crystal & case & method & remark & result \\
\hline
α-cristobalite SiO2(101) with 4.9 single silanols per nm² & band of the O-H stretch of weakly hydrogen-bonded OH bonded to Si (4 modes per cell) at the reacting site before the step O-H* + MoOCl4 → O-MoOCl3* + HCl, 1.6 nm² cell & DFT-PBEsol & such values missed their lab check in r2SCAN+rVV10 & harmonic band position averaged over modes with intensities as weights 3490 cm^-1 \\
gaseous WF3 & name: tungsten trifluoride & ωB97X-D3(BJ) & a ground state's spin is unsure & ω_harm (mode 1 of 6, numbered by increasing wavenumber) 143 cm^-1; ω_harm (mode 2 of 6, numbered by increasing wavenumber) 156 cm^-1; ω_harm (mode 3 of 6, numbered by increasing wavenumber) 157 cm^-1; ω_harm (mode 4 of 6, numbered by increasing wavenumber) 682 cm^-1; ω_harm (mode 5 of 6, numbered by increasing wavenumber) 682 cm^-1; ω_harm (mode 6 of 6, numbered by increasing wavenumber) 690 cm^-1 \\
β-Si3N4(0001) with 6.0 NH2 and 6.0 NH per nm² & band of the rock of CH3 bonded to N (the 3rd highest in wavenumber of 4 such; 4 modes per cell) at the reacting site after the step N-H* + HfCp(NMe2)3 → N-Hf(C5H5)(NMe2)2* + HNMe2, 1.5 nm² cell & r2SCAN+rVV10 & such values missed their lab check in r2SCAN+rVV10; the product may have lower forms & harmonic band position averaged over modes with intensities as weights 1073 cm^-1; harmonic wavenumber ν̃ of the deuterated analogue (D instead of H) 829 cm^-1 \\
AlN(10-10), with one NH2 on each top Al and one H on each top N & band of the wag of NH2 bonded to Al and Mo (mixed with the twist of NH2 bonded to Al and Mo; one mode per cell) at the reacting site after the step N-H* + MoO2Cl2 → N-MoO2Cl* + HCl, 0.9 nm² cell & r2SCAN+rVV10 & the product may have lower forms & wave number (harmonic) 938 cm^-1; harmonic wavenumber ν̃ of the deuterated analogue (D instead of H) 736 cm^-1 \\